Task: estimate the LAK on r2SCAN geometries result for an H atom (neighbours Ga at 1.69 Å (which has 2 O), Zn at 1.90 Å (3 O), Zn at 1.90 Å (4 O); nearest O at 2.47 and 2.55 Å) at an O vacancy holding one H (charge -1; as H on metal; the missing O was bonded to 2 Ga and 2 Zn; nearest metals Ga at 1.1 Å, Ga at 1.7 Å, Zn at 2.3 Å, Zn at 2.4 Å and Zn at 3.5 Å) in amorphous Ga-Zn-O with Ga:Zn = 1:1 (remark: such values missed their lab check, which had only other elements; a learned potential made the glass; metals trap two of the electrons).
Answer: quadrupole coupling C_Q of ²H 0.047 MHz and field-gradient asymmetry η 0.59

Task: estimate the r²SCAN result for an H atom (of a hydroxyl; nearest O at 0.976 and 2.27 Å; its O has Zn at 2.01 Å (which has 4 O), Zn at 2.14 Å (4 O), In at 2.49 Å (6 O)) at interstitial H (charge +1; as a hydroxyl; nearest metals Zn at 2.4 Å, Zn at 2.4 Å, Zn at 2.6 Å, Zn at 2.6 Å and In at 2.7 Å) in amorphous In-Zn-O with In:Zn = 1:5 (remark: such values missed their lab check, which had only other elements; a learned potential made the glass).
Answer: quadrupole coupling C_Q of ²H 0.272 MHz and field-gradient asymmetry η 0.02

Task: estimate the LAK on r2SCAN geometries result for an H atom (neighbours Ga at 1.59 Å (which has 4 O), In at 2.01 Å (5 O); nearest O at 2.37 and 2.54 Å) at an O vacancy with one H 3.2 Å away (charge -1; as H on metal; the missing O was bonded to 3 In and 1 Ga; the metals nearest to the vacant site are Ga at 1.7 Å, In at 1.8 Å, In at 2.5 Å, Ga at 3.6 Å and Ga at 3.7 Å) in amorphous In-Ga-O with In:Ga = 1:1 (remark: such values missed their lab check, which had only other elements; a learned potential made the glass; metals trap two of the electrons, and in HSE06 such forms are almost never as stable as charge +1).
Answer: quadrupole coupling C_Q of ²H 0.078 MHz and field-gradient asymmetry η 0.14

Task: estimate the r²SCAN result for an H atom (of a hydroxyl; nearest O at 0.978 and 2.03 Å; its O has Zn at 1.98 Å (which has 4 O), In at 2.31 Å (5 O), In at 2.49 Å (5 O)) at interstitial H (charge -1; as a hydroxyl; nearest metals Zn at 2.4 Å, In at 2.5 Å, Zn at 2.7 Å, In at 2.9 Å and In at 3.0 Å) in non-crystalline In–Ga–Zn oxide with [In]:[Ga]:[Zn] = 2:1:2 (remark: such values missed their lab check, which had only other elements; a learned potential made the glass; it may ionize in a larger cell; metals trap two of the electrons, and in HSE06 such forms are almost never as stable as charge +1).
Answer: quadrupole coupling C_Q of ²H 0.264 MHz and field-gradient asymmetry η 0.01

Task: estimate the r²SCAN result for an H atom (neighbours Zn at 1.65 Å (which has 3 O), Zn at 1.73 Å (4 O); nearest O at 2.20 and 2.61 Å) at interstitial H (charge -1; as H on metal; nearest metals Zn at 1.6 Å, Zn at 1.7 Å, Ga at 2.5 Å, Zn at 2.5 Å and Ga at 3.0 Å) in non-crystalline In–Ga–Zn oxide with [In]:[Ga]:[Zn] = 2:1:3 (remark: such values missed their lab check, which had only other elements; a learned potential made the glass; usually not the lowest form at this charge).
Answer: quadrupole coupling C_Q of ²H 0.042 MHz and field-gradient asymmetry η 0.81